Calculated properties

* AuInTe2 [P3m1]: PBEsol elastic Debye temperature 129.7 K